| compound | symmetry | system | theory | density of states within about 0.2 eV of the Fermi energy [states/eV per atom] |
|---|---|---|---|---|
| Cu<sub>2</sub>TlS<sub>2</sub> | I4/mmm | - | PBEsol | 0.536 |
| MoPt2-type VNi<sub>2</sub> | - | (110) face, 10.2 Å film | PBEsol | 0.922 |